With rev-vdW-DF2, we obtain for 2H-TaS2 [P63/mmc, no. 194] (remark: doubtful) a density of states within about 0.4 eV of the Fermi level of 0.615 states/eV per atom.
Calculations on a neutral I vacancy in RbKBrI [P4/mmm, no. 123] (32-atom cell) with DFT-PBE yield a mean outward shift of the defect site's first shell of neighbours of -0.060 Å and a largest shift of a host atom of 0.114 Å.
With DFT-PBE, we obtain for a Pb dopant on an In site in Sc2InAl2N5 [R3m, no. 160] (1 in 4) a calculated widest gap near the Fermi level of 0.481 eV and a calculated gap between filled and empty levels of 0.000 eV.
Calculations on a Ga dopant on a Sn site in a sheet of HfSnMoS6 (1 in 4) with DFT-PBEsol (remark: doubtful) yield an electron affinity of 5.37 eV.
Calculations on neutral N at an interstitial site in W2B [I4/mcm, no. 140] (under -2% of biaxial strain in the (001) plane, 24-atom cell) with DFT-PBEsol yield a density of states within about 0.4 eV of the Fermi level of 0.522 states/eV per atom.
Calculations on the (11-20) surface of MnSb [P63/mmc, no. 194] (6.0 Å film) with DFT-PBEsol yield a density of states within about 0.2 eV of the Fermi level of 0.697 states/eV per atom, a spin polarisation near the Fermi level of 17.37 % and a largest spin moment on one atom of 3.429 μB.
With DFT-PBE, we obtain for the (110) surface of Heusler Ni2MnSn [Fm-3m] (8.6 Å film) a magnetic moment of 1.11 μB/atom.
Calculations on the (001) surface of aragonite-type SrCO3 (12.6 Å film) with DFT-PBEsol (remark: doubtful) yield an electron affinity of 0.72 eV.
Calculations on a neutral In-on-Al antisite defect in Cu2InAlO4 [P2/m, no. 10] (32-atom cell) with DFT-PBEsol yield a mean outward shift of the defect site's first shell of neighbours of 0.203 Å and a largest shift of a host atom of 0.229 Å.
Calculations on the (010) surface of TiPtSi2 [P21/m, no. 11] (3.7 Å film) with DFT-PBEsol yield a surface energy of 1.86 J/m2.
With DFT-PBEsol, we obtain for the (100) surface of ZrO2 [P42/nmc, no. 137] (7.2 Å film) a surface energy of 1.10 J/m2. As measured, ZrO2 (tetragonal, P42/nmc) has a mean surface energy of 0.9 J/m² (powder, nanostructure, surface enthalpy, nanocrystalline, area from XRD crystallite size, oxide melt solution calorimetry).
Calculations on W2MoSiGe5 [C2, no. 5] with PBE0 (remark: doubtful: it includes the strain energy of another functional's geometry) yield an energy of mixing from W2MoSi6 and W2MoGe6 in the C222 structure of 17.03 meV/atom.
With DFT-PBE, we obtain for Sc2GaBi3 [P-6m2, no. 187] a density of states within about 0.4 eV of the Fermi level of 0.604 states/eV per atom.
Calculations on a (001) thin film of LuN (about 10 Å thick, with Ti for the outermost Lu) with DFT-PBE yield a work function of 3.42 eV.
With revPBE, we obtain for the (11-20) surface of InGaAlP3 [P3m1] (8.0 Å film) a calculated band gap of 1.48 eV.
With DFT-PBEsol, we obtain for a neutral C-on-Si antisite defect (site 3 of 4) in SnSi4C5 [R3m, no. 160] (40-atom cell, from the pure elements) a formation energy of 4.37 eV.
Calculations on a neutral Te vacancy (next to 3 Cd and 1 Mg) in MgCdTe2 [P3m1, no. 156] (36-atom cell, from the pure elements) with DFT-PBEsol yield a formation energy of 2.68 eV.
With PET-MAD-S 1.6+D3(BJ) (machine-learned potential), we obtain for Ti3F6Br4Cl2 [C2/m, no. 12] a highest zone-centre vibration of the computed cell of 582.2 cm⁻¹.
Calculations on ZrSn2S6 [C2/m] with HSE06@PBE yield a calculated band gap of 1.59 eV.
With DFT-r2SCAN, we obtain for a neutral O vacancy in a sheet of NbO2 (under +1% of biaxial strain in its plane, 36-atom cell, Nb-rich) (remark: doubtful: it includes the strain energy of another functional's geometry) a formation energy of -0.74 eV.
Calculations on the (11-20) surface of rhombohedral Bi [R-3m, no. 166] (11.5 Å film) with DFT-PBE yield a work function of 4.22 eV. When Bi (R-3m) is measured, the work function is 4.32 eV (approximate, photoelectric threshold).
With DFT-PBE, we obtain for the (110) surface of Y2Sc2InN5 [I4/mmm, no. 139] (4.8 Å film) an electron affinity of 2.29 eV.
With DFT-PBEsol, we obtain for a (111) thin film of Rb2SbCl6 (about 12 Å thick, with Cs for the outermost Rb) a density of states within about 0.2 eV of the Fermi level of 0.377 states/eV per atom.
Calculations on a (11-20) thin film of VN (about 8 Å thick) with RPBE (remark: doubtful) yield a work function of 3.95 eV.